DFT results

Y4N2Se2S in C2/m, monoclinic
functional: r²SCAN
wavenumber of the most intense infrared band: 580 1/cm
intensity of the strongest IR band: 3193 km/mol
summed IR intensity ΣI_IR: 8662 km/mol
highest longitudinal-optic (LO) polar mode frequency: 694 1/cm

Li3NbO4 in Pmn21
functional: r²SCAN
wavenumber of the most intense infrared band: 711 1/cm
intensity of the strongest IR band: 899 km/mol
summed IR intensity ΣI_IR: 4819 km/mol
highest longitudinal-optic (LO) polar mode frequency: 867 1/cm

HgMgS2 in Cm, monoclinic
functional: r²SCAN
wavenumber of the most intense infrared band: 322 1/cm
intensity of the strongest IR band: 258 km/mol
summed IR intensity ΣI_IR: 1488 km/mol
highest longitudinal-optic (LO) polar mode frequency: 388 1/cm

Mg6CdZnO8 in P4/mmm
functional: r²SCAN
wavenumber of the most intense infrared band: 304 1/cm
intensity of the strongest IR band: 5083 km/mol
summed IR intensity ΣI_IR: 9879 km/mol
highest longitudinal-optic (LO) polar mode frequency: 686 1/cm